Computed values

According to r2SCAN+rVV10, Ba2RhPd in R3m (+2.25% uniaxial strain along [1-100]) has a density of states within about 0.2 eV of the Fermi level of 0.576 states/eV per atom, a mean Fermi velocity of 2.932 10⁵ m/s, an energy relative to the unstrained cell of 2.746 meV/atom and a uniaxial stress, positive in tension of 1.045 GPa.
According to WC, MnRh2 in C2/m (remark: not the ground state) has a net moment of 0.96 μB/atom.
According to B3PW91, Cs4KRb3Te4 in P-43m (remark: doubtful: it includes the strain energy of another functional's geometry) has an energy of mixing from CsRbTe and CsKTe in the F-43m structure of 0.364 meV/atom.
According to r²SCAN, Ba5SeS3Te in Cm (remark: doubtful) has a mean electron mass of 0.43 m_e.